compound  case  method  remark  quadrupole coupling C_Q of ²H [MHz]  field-gradient asymmetry η
amorphous In-Ga-Zn-O (In:Ga:Zn = 2:1:1)  H atom (neighbours Zn at 1.65 Å (which has 3 O), In at 2.04 Å (5 O); nearest O at 2.78 and 2.94 Å) at an O vacancy holding one H (charge +1; as H on metal; the missing O was bonded to 1 In, 1 Ga and 1 Zn; nearest metals Zn at 1.7 Å, In at 2.1 Å, Ga at 2.5 Å, Ga at 3.0 Å and Zn at 3.6 Å)  DFT (r2SCAN)  such values missed their lab check, which had only other elements; a learned potential made the glass; includes a lasting rearrangement of the glass  0.057  0.29